Computed values

HINa2 in P4/mmm, at 1 GPa; GGA-PBE; hole mass (harmonic mean over directions) 0.809 m_e
cadmium magnesium zinc oxide Cd3MgZn2O6 in P31m; LDA (remark: doubtful: the gap is so narrow that the bands may be inverted); hole mass (harmonic mean over directions) 0.255 m_e
barium strontium iron hydride BaSrFeH6 in F-43m; GGA-PBEsol (remark: doubtful); hole mass (harmonic mean over directions) 6.431 m_e
barium aluminum tin oxide BaAl2SnO6 in R3; BLYP; hole mass (harmonic mean over directions) 1.399 m_e
KAgH2O2 in Pm; GGA-PBE (remark: doubtful); hole mass (harmonic mean over directions) 2.778 m_e
BaBr4Ge in P4/nmm; LDA; hole mass (harmonic mean over directions) 0.893 m_e
hafnium chloride HfCl4 in P2/c; GGA-PBE (remark: doubtful); hole mass (harmonic mean over directions) 1.764 m_e
AlAs2In3P2 in Cm, (001) biaxial strain, ε∥ = +2%, ε⊥ = 0; vdW-DF-C09; hole mass (harmonic mean over directions) 0.094 m_e
magnesium cadmium zinc telluride Mg3Cd2Zn3Te8 in Cmm2; PBE+D3(BJ); hole mass (harmonic mean over directions) 0.271 m_e
C2SiZr in P6_3mc, -3% (0001) biaxial strain; GLLB-SC; hole mass (harmonic mean over directions) 0.656 m_e
lanthanum aluminum oxide La3AlO6 in Cm; GGA-PBE; hole mass (harmonic mean over directions) 2.304 m_e
cesium platinum sulfide CsPt2S3 in R-3m; LAK; hole mass (harmonic mean over directions) 1.392 m_e